Simulation summary

| compound | space group | system | method | calculated band gap [eV] |
|---|---|---|---|---|
| Ba-Al compound BaAl4 | I4/mmm | +1.5% uniaxial strain along [001] | BLYP | 0.00 |
| ordered MgS0.5Se0.5 | P-4m2 | - | PBEsol | 2.71 |